{"compound": "M-phase (P21/c) ZrO2 (001) film with 6 layers of metal ions and vacuum on both sides", "system": "without adsorbed species", "method": "one-shot HSE06 on r²SCAN+rVV10 orbitals and geometries", "remark": "this method missed its lab check; the k-mesh can miss a band edge", "ionization energy (IE) from the bulk VBM to the mean vacuum level of the two faces [eV]": 8.35}
{"compound": "a free-standing (001) film of 3 cation layers cut from polar orthorhombic (Pca21) HfO2", "system": "polar axis c, 1×2 cell, with 1 × (O²⁻ added on the positive face and O²⁻ taken off on the negative face) per 52 Å² cell", "method": "HSE06 on r²SCAN+rVV10 geometries", "remark": "not checked against measurements; it may have no barrier to the lower form; only metastable; the k-mesh can miss a band edge", "ionization energy I at the face with positive polarization charge [eV]": 8.76, "ionisation potential at the negatively polarised face [eV]": 7.92, "depth of the conduction band minimum below the vacuum level of the positive polar face [eV]": 4.02, "electron affinity of the negative polar surface [eV]": 3.17, "calculated bandgap energy (counting any surface states) [eV]": 4.74}
{"compound": "a free-standing (110) film of 8 cation layers cut from polar orthorhombic (Pca21) Hf0.5Zr0.5O2", "system": "polar axis c, Hf and Zr in alternate planes, bare", "method": "HSE06 on r²SCAN+rVV10 geometries", "remark": "this method missed its lab check; the k-mesh can miss a band edge", "ionization energy (IE) from the bulk VBM to the mean vacuum level of the two faces [eV]": 6.83}